Simulation summary

With TASK, we obtain for a Si dangling bond (backed by two O and one Si) with P in place of the Si near the interface of SiO2 on Si(110) (z = 1.4 Å into amorphous SiO$_{2}$, with z = 0 at interface 1) (remark: one site in one model; shallow levels aren't counted) a defect charge stable across the Si bandgap of 0.00 e.